Calculated properties

Calculations on randomly placed Rh atoms on Mo sites in Mo (Im-3m) (3.0 per 100 lattice sites) with LDA on PBEsol geometries yield a DOS at EF of 0.68 states/(eV atom).